Calculated properties

Within PBEsol, trigonal Cd2 Ni1 O3 (space group P-3m1) (magnetic configuration: parallel) is found to have a lattice constant a of 3.196 Å, a lattice constant c of 7.822 Å, a density of 7.956 g/cm³ and a mean distance to the nearest neighbour of 2.225 Å.
Within PBEsol, orthorhombic Co4 Hf1 Sc3 (space group Pmmm) (spin-restricted) is found to have a lattice constant a of 3.072 Å, a lattice constant b of 4.364 Å, a lattice constant c of 8.738 Å, a density of 7.782 g/cm³ and a mean distance to the nearest neighbour of 2.642 Å.